First-principles data

r2SCAN predicts that rhombohedral YSc3O6 (R3, #146) has a shear modulus of 81 GPa and a Young's modulus of 210 GPa.

r2SCAN gives TiVMnC (I4mm) a shear modulus of 121 GPa and a Young's modulus of 284 GPa.

r2SCAN predicts that tetragonal RbBH4 (P42/nmc, #137) has a shear modulus of 8 GPa and a Young's modulus of 20 GPa.

r2SCAN predicts that Ni2NbSn (Fm-3m) has a shear modulus of 47 GPa and a Young's modulus of 129 GPa.